harmonic transition-state theory on optB88-vdW//rev-vdW-DF2 run on reaction CH₃CH₂CH₃(a) → CH₃CH₂CH₂(a) + H(a) on IrSi(011), Si termination, b < a < c axis convention (remark: the same calculation in rev-vdW-DF2 missed its lab check on barriers) finished: log10 of the forward rate constant in s⁻¹ (200 °C) = 0.0, log10 of the forward rate constant in s⁻¹ (300 °C) = 2.0, log10 of the forward rate constant in s⁻¹ (400 °C) = 3.4, log10 of the backward rate constant in s⁻¹ (300 °C, per site at unit coverages) = 0.0, log10 of the reaction probability per collision from the gas (300 °C) = -9.6
harmonic transition-state theory on rev-vdW-DF2 run on Si₃H₈* dissociation to SiH₃SiH₂SiH₂* + H* over Si-precovered, Si-terminated CoSi₂(111) (16.1 adatoms/nm²), cell cross-section 1.12 nm^2 (remark: this method missed its lab check on clean surfaces' barriers) finished: log10 of the forward rate constant in s⁻¹ (200 °C) = 7.1, log10 of the forward rate constant in s⁻¹ (300 °C) = 7.9, log10 of the forward rate constant in s⁻¹ (400 °C) = 8.6, log10 of the backward rate constant in s⁻¹ (300 °C, per site at unit coverages) = 0.6, log10 of the reaction probability per collision from the gas (300 °C) = -4.6
harmonic transition-state theory on optB88-vdW//rev-vdW-DF2 run on *H₂O + *I → *HI + *OH on Mo(111) (remark: the same calculation in rev-vdW-DF2 missed its lab check on barriers) finished: log10 of the forward rate constant in s⁻¹ (200 °C, per site at unit coverages) = -2.2, log10 of the forward rate constant in s⁻¹ (300 °C, per site at unit coverages) = 0.3, log10 of the forward rate constant in s⁻¹ (400 °C, per site at unit coverages) = 2.1, log10 of the backward rate constant in s⁻¹ (300 °C, per site at unit coverages) = 11.8
harmonic transition-state theory on RPBE//rev-vdW-DF2 run on reaction Zn(hfac)* → Zn* + hfac* on Ru(0001), hfac: hexafluoroacetylacetonate (remark: the saddle has no imaginary mode on a rigid slab; an earlier saddle may be higher) finished: log10 of the forward rate constant in s⁻¹ (200 °C) = 12.1, log10 of the forward rate constant in s⁻¹ (300 °C) = 12.3, log10 of the forward rate constant in s⁻¹ (400 °C) = 12.4, log10 of the backward rate constant in s⁻¹ (300 °C, per site at unit coverages) = 10.7
harmonic transition-state theory on r2SCAN+rVV10//rev-vdW-DF2 run on RhF* + H* → Rh* + HF* over the Al/Rh-terminated RhAl (110) surface (remark: the same calculation in rev-vdW-DF2 missed its lab check on barriers; the saddle is only one stage's, and another may be higher; DFT didn't follow the whole path) finished: log10 of the forward rate constant in s⁻¹ (200 °C, per site at unit coverages) = 6.0, log10 of the forward rate constant in s⁻¹ (300 °C, per site at unit coverages) = 7.2, log10 of the forward rate constant in s⁻¹ (400 °C, per site at unit coverages) = 8.0, log10 of the backward rate constant in s⁻¹ (300 °C, per site at unit coverages) = 12.3
harmonic transition-state theory on r2SCAN+rVV10//rev-vdW-DF2 run on O₂* → 2 O* on acac-precovered Ir(111) (3.1 acac/nm²), 1.61 nm² cell, acac: acetylacetonate (remark: the same calculation in rev-vdW-DF2 missed its lab check on clean surfaces' barriers; the layer rearranges into a lower form than its reference; an adsorbed state may be short-lived; the layer has a lower arrangement that the search missed; the barrier may be far too high, as the path may not begin at the reactant's lowest pose; counts from the reactant's rearranged layer; the top may be too high, as its layer is in a higher form than the reactant's; the search may have missed a lower arrangement of the layer) finished: log10 of the forward rate constant in s⁻¹ (200 °C) = 9.5, log10 of the forward rate constant in s⁻¹ (300 °C) = 10.2, log10 of the forward rate constant in s⁻¹ (400 °C) = 10.6
harmonic transition-state theory on r2SCAN+rVV10//rev-vdW-DF2 run on reaction Rh(CH2CCH2)* → Rh* + CH2CCH2* on Si-terminated MnP-type RhSi(011) (axes b < a < c) (remark: the same calculation in rev-vdW-DF2 missed its lab check on barriers; a much lower path may exist) finished: log10 of the forward rate constant in s⁻¹ (200 °C) = -0.2, log10 of the forward rate constant in s⁻¹ (300 °C) = 2.2, log10 of the forward rate constant in s⁻¹ (400 °C) = 3.9, log10 of the backward rate constant in s⁻¹ (300 °C, per site at unit coverages) = 7.3
harmonic transition-state theory on rev-vdW-DF2 run on the reaction NO* → N* + O* on Si-terminated PtSi(011) (axes b < a < c) (remark: this method missed its lab check on barriers) finished: log10 of the forward rate constant in s⁻¹ (200 °C) = 8.7, log10 of the forward rate constant in s⁻¹ (300 °C) = 9.5, log10 of the forward rate constant in s⁻¹ (400 °C) = 10.0
harmonic transition-state theory on rev-vdW-DF2 run on reaction Zn(C2H5)(dmap)* → Zn(C2H5)* + dmap* on Cu(111), dmap: 1-dimethylamino-2-propoxide (remark: this method missed its lab check on barriers; DFT didn't follow the whole path) finished: log10 of the forward rate constant in s⁻¹ (200 °C) = 9.6, log10 of the forward rate constant in s⁻¹ (300 °C) = 10.1, log10 of the forward rate constant in s⁻¹ (400 °C) = 10.5, log10 of the backward rate constant in s⁻¹ (300 °C, per site at unit coverages) = 8.3, log10 of the reaction probability per collision from the gas (300 °C) = 0.0
harmonic transition-state theory on RPBE//rev-vdW-DF2 run on the reaction Ti(NH2)Br2* → TiBr2* + NH2* on N/Ti-terminated TiN(100) finished: log10 of the forward rate constant in s⁻¹ (200 °C) = -1.5, log10 of the forward rate constant in s⁻¹ (300 °C) = 1.0, log10 of the forward rate constant in s⁻¹ (400 °C) = 2.7, log10 of the backward rate constant in s⁻¹ (300 °C, per site at unit coverages) = 9.3
harmonic transition-state theory on rev-vdW-DF2 run on the reaction CCHCHCHCCH2CH2CO* → CCHCHCHCCHCH2CO* + H* on Rh(211) (remark: this method missed its lab check on barriers) finished: log10 of the forward rate constant in s⁻¹ (200 °C) = 9.3, log10 of the forward rate constant in s⁻¹ (300 °C) = 9.9, log10 of the forward rate constant in s⁻¹ (400 °C) = 10.3, log10 of the backward rate constant in s⁻¹ (300 °C, per site at unit coverages) = 5.6
harmonic transition-state theory on RPBE//rev-vdW-DF2 run on surface reaction AlH(CH₃)₂Br* → Al(CH₃)₂Br* + H* on the Al-terminated γ-TiAl(110) surface (remark: a bond is so stretched that an adsorbate may be little more than its pieces; the saddle has no imaginary mode on a rigid slab) finished: log10 of the forward rate constant in s⁻¹ (200 °C) = 12.2, log10 of the forward rate constant in s⁻¹ (300 °C) = 12.2, log10 of the forward rate constant in s⁻¹ (400 °C) = 12.2
harmonic transition-state theory on r2SCAN+rVV10//rev-vdW-DF2 run on reaction AlH(N(CH3)2)2* → AlH(N(CH3)2)* + N(CH3)2* on Al-terminated Al3Ta(110) (remark: the same calculation in rev-vdW-DF2 missed its lab check on barriers) finished: log10 of the forward rate constant in s⁻¹ (200 °C) = 1.2, log10 of the forward rate constant in s⁻¹ (300 °C) = 3.3, log10 of the forward rate constant in s⁻¹ (400 °C) = 4.8, log10 of the backward rate constant in s⁻¹ (300 °C, per site at unit coverages) = 7.5, log10 of the reaction probability per collision from the gas (300 °C) = 0.0
harmonic transition-state theory on optB88-vdW//rev-vdW-DF2 run on the reaction Zn(Me-amd)* → Zn* + Me-amd* on Ni(111), Me-amd: N,N'-dimethylacetamidinate (remark: the same calculation in rev-vdW-DF2 missed its lab check on barriers) finished: log10 of the forward rate constant in s⁻¹ (200 °C) = 9.6, log10 of the forward rate constant in s⁻¹ (300 °C) = 9.9, log10 of the forward rate constant in s⁻¹ (400 °C) = 10.2, log10 of the backward rate constant in s⁻¹ (300 °C, per site at unit coverages) = 6.7
harmonic transition-state theory on optB88-vdW//rev-vdW-DF2 run on the reaction HCl* → Cl* + H* on Si-terminated tetragonal MoSi2(112) (remark: the same calculation in rev-vdW-DF2 missed its lab check on barriers) finished: log10 of the forward rate constant in s⁻¹ (200 °C) = 9.8, log10 of the forward rate constant in s⁻¹ (300 °C) = 10.1, log10 of the forward rate constant in s⁻¹ (400 °C) = 10.4, log10 of the backward rate constant in s⁻¹ (300 °C, per site at unit coverages) = -4.3, log10 of the reaction probability per collision from the gas (300 °C) = -1.4
harmonic transition-state theory on optB88-vdW//rev-vdW-DF2 run on the reaction Si2H6* + Br* → SiH3SiH2* + HBr* on Si-terminated Mo3Si(110) (remark: the same calculation in rev-vdW-DF2 missed its lab check on barriers; an adsorbate has partly split) finished: log10 of the forward rate constant in s⁻¹ (200 °C, per site at unit coverages) = 3.7, log10 of the forward rate constant in s⁻¹ (300 °C, per site at unit coverages) = 5.5, log10 of the forward rate constant in s⁻¹ (400 °C, per site at unit coverages) = 6.8, log10 of the backward rate constant in s⁻¹ (300 °C, per site at unit coverages) = 10.8
harmonic transition-state theory on RPBE//rev-vdW-DF2 run on H loss from cyclo[C(CH₂CH₃)(SiH₂)CHCHCHCH]* to the surface, giving cyclo[C(CH₂CH₃)(SiH)CHCHCHCH]* + H*, on Ni/Si-terminated NiSi(111) (remark: the surface itself rearranges; a lower path, on which other bonds change too, may exist; the barrier may be too low, as DFT didn't follow the whole path) finished: log10 of the forward rate constant in s⁻¹ (200 °C) = 9.9, log10 of the forward rate constant in s⁻¹ (300 °C) = 10.5, log10 of the forward rate constant in s⁻¹ (400 °C) = 10.8, log10 of the backward rate constant in s⁻¹ (300 °C, per site at unit coverages) = 1.7
harmonic transition-state theory on rev-vdW-DF2 run on the reaction SiCl2OCH(CH2N(CH3)2)(CH3)* → SiClOCH(CH2N(CH3)2)(CH3)* + Cl* on Ni-terminated δ-Ni2Si(100) (axes b < a < c) (remark: this method missed its lab check on barriers) finished: log10 of the forward rate constant in s⁻¹ (200 °C) = 10.2, log10 of the forward rate constant in s⁻¹ (300 °C) = 10.6, log10 of the forward rate constant in s⁻¹ (400 °C) = 10.9, log10 of the backward rate constant in s⁻¹ (300 °C, per site at unit coverages) = 8.9
harmonic transition-state theory on RPBE//rev-vdW-DF2 run on CH₂OH* → CHOH* + H* on the Sc/Si-terminated ScSi(010) surface (lattice constants c < a < b) finished: log10 of the forward rate constant in s⁻¹ (200 °C) = -5.8, log10 of the forward rate constant in s⁻¹ (300 °C) = -2.6, log10 of the forward rate constant in s⁻¹ (400 °C) = -0.3, log10 of the backward rate constant in s⁻¹ (300 °C, per site at unit coverages) = 4.0
harmonic transition-state theory on RPBE//rev-vdW-DF2 run on reaction SiBr3I* → SiBr3* + I* on Si-terminated ZrSi2(021) (axes c < a < b) (remark: the saddle is mainly another motion than the bond's breaking; the reactant is unbound in this method, so this means little) finished: log10 of the forward rate constant in s⁻¹ (200 °C) = 10.5, log10 of the forward rate constant in s⁻¹ (300 °C) = 10.8, log10 of the forward rate constant in s⁻¹ (400 °C) = 11.0
harmonic transition-state theory on r2SCAN+rVV10//rev-vdW-DF2 run on AlH(CH₃)₂Cl* + RuCl₃* -> Ru(CH₃)Cl₃* + AlH(CH₃)Cl* on Al-terminated RuAl (100) (remark: the same calculation in rev-vdW-DF2 missed its lab check on barriers; a bond is so stretched that an adsorbate may be little more than its pieces; the barrier may be too low, as DFT didn't follow the whole path; a lower minimum lies just before the saddle) finished: log10 of the forward rate constant in s⁻¹ (200 °C, per site at unit coverages) = 8.5, log10 of the forward rate constant in s⁻¹ (300 °C, per site at unit coverages) = 9.1, log10 of the forward rate constant in s⁻¹ (400 °C, per site at unit coverages) = 9.6
harmonic transition-state theory on rev-vdW-DF2 run on WO(CH₃)Cl₃* → WOCl₃* + CH₃* on W(110) (remark: this method missed its lab check on barriers; no saddle, as the path falls straight to the products; further bonds break past the saddle) finished: log10 of the forward rate constant in s⁻¹ (200 °C) = 12.0, log10 of the forward rate constant in s⁻¹ (300 °C) = 12.3, log10 of the forward rate constant in s⁻¹ (400 °C) = 12.4, log10 of the backward rate constant in s⁻¹ (300 °C, per site at unit coverages) = 2.0